r2SCAN ΔSCF on r2SCAN+rVV10 geometries predicts that a surface Hf atom (bonded to 6 O, and to Cl of the adsorbate; 3.2 Å below the adsorbate-free surface's top heavy atom) beside intact adsorbed MoOCl4 on amorphous HfO2 with 6.7 OH per nm² (coverage 0.84 per nm²) (remark: its lab check passed, but had no case like this; one small patch, and a learned potential made the glass; at best metastable, as a reacted form is lower; a bond of the surface opens; less sure for a transition metal in a compound) has a ΔBE(Hf 4f7/2) vs. the substrate peak of 0.58 eV, an initial-state component of the Hf 4f7/2 binding energy shift with respect to the substrate line of 0.67 eV and a Hf 4f7/2 final-state shift vs. the substrate line of -0.09 eV.
a collision-limit estimate on r2SCAN-D4//PBE0-D3(BJ) predicts that the gas-phase reaction CrF3 → CrF2 + F (remark: not checked against measurements) has a log10(k∞,max/s⁻¹) at 200 °C of -34.7, a log10(k∞,max/s⁻¹) at 300 °C of -25.7 and a log10(k∞,max/s⁻¹) at 400 °C of -19.3.